Simulation summary

## CoNi3Si8 in Pmmm, neutral Co-on-Si antisite (next to 4 Ni), 24-atom cell
LDA results
N(E) within ~0.4 eV of E$_{F}$: 0.389 states/eV per atom

## HfNbS4 in P-3m1, neutral Li interstitial, 24-atom cell
r2SCAN+D3(BJ) results
N(E) within ~0.4 eV of E$_{F}$: 0.374 states/eV per atom